Simulation summary

Formula; Symmetry; System; Method; Work function [eV]
BaRh2Si2; P21/c; (010) surface, 10.0 Å film; HSE06 hybrid DFT; 3.35